DFT results

PET-OMat-S (machine-learned potential) predicts that TaPt3 (Pmmn) (biaxial ε∥ = -2%, (001) plane) has an E_strain of 17.29 meV/atom and a mean in-plane stress σ∥ (positive = tensile) of -9.030 GPa.

PET-MAD-S 1.6 (machine-learned potential) gives GeNiSi (F-43m) ((001) in-plane biaxial strain of +2%, no out-of-plane cell relaxation) an E_strain of 9.605 meV/atom and a mean in-plane stress σ∥ (positive = tensile) of 5.230 GPa.

PBE predicts that nickeline (nickel arsenide) (at 5 GPa) has a lowest zone-center optical phonon frequency (negative if imaginary) of 118.8 cm-1.

PBEsol predicts that Y2Mn2O3S3 (P-4m2) has a volumetric mass density of 4.588 g/cm^3, a mean NN distance of 2.177 Å, a unit-cell edge length a of 3.702 Å, a c of 11.40 Å and an average distance from the Mn site to its 5 nearest neighbors of 2.063 Å.

PBEsol gives In5PAs4 (I-4) (-2% biaxial strain in the (001) plane) a mean atomic volume of 27.1 Å³ per atom.

PBE0@PBE gives LaYAl2O6 (P4/mmm) (-0.8% uniaxial strain along [001]) a calculated min. direct gap of 5.791 eV.

GFN1-xTB (tight binding) gives Ga3AlO6 (Cm) (-1% uniaxial strain along [010]) an E_strain of 0.623 meV/atom and a longitudinal stress in uniaxial tension (+) or compression (−) of -1.799 GPa.

PBEsol predicts that AlTaO4 (aluminum tantalate) (I4_1md) has a total-energy difference E − E_C2/m of 36.20 meV/atom.

revPBE+D3(BJ) predicts that a 2D sheet of GaS (gallium(II) sulfide) (uniaxially strained in-plane by +1.6%, normal to a shortest lattice vector) has a lowest zone-center optical phonon frequency (negative if imaginary) of 66.12 cm-1.

PBE gives GeSiO4 (Cmmm) (in the TiSiO4 lattice) a mean NN distance of 1.850 Å and an average distance from the Ge site to its 6 nearest neighbors of 1.932 Å.

MACE-MPA-0 (machine-learned potential) gives Pt2Ir2GeSi3 (Pm) a lowest zone-center optical phonon frequency (negative if imaginary) of 53.92 cm-1.

optB86b-vdW predicts that Cr2CoTl (Fm-3m) has an electronic density of states near the Fermi level (within about 0.2 eV) of 1.556 states/eV per atom, a mean Fermi speed of 1.814 10⁵ m/s, a spin polarization P close to the Fermi level of 51.50 % and a maximum spin magnetic moment on a single atom of 2.788 Bohr magnetons.

PBE predicts that In2Ga3P5 (C2) has a bulk modulus B0 of 69 GPa.

PBEsol gives antifluorite potassium oxide (uniaxial strain ε = +1.6% along [111]) (remark: without LO-TO splitting) a highest-frequency Γ mode without LO–TO splitting of 209 cm-1.

PBEsol gives NbGeCSi (P3m1) a mean atomic volume of 16.1 Å³ per atom.

PBE+D3(BJ) predicts that HfTe5 (hafnium pentatelluride) (Cmcm) has a d_max from Te to its first coordination shell of 3.491 Å.